Calculated properties

wurtz-stannite MgCu₂SiS₄, biaxially strained by +0.5% in the (001) plane
functional: r2SCAN+D4
average electronic part of the relative permittivity: 6.005
long-wavelength refractive index n∞ averaged over polarisation directions: 2.450

W₂Ru₂CN (No. 6)
functional: r2SCAN
V/N: 11.6 A^3/atom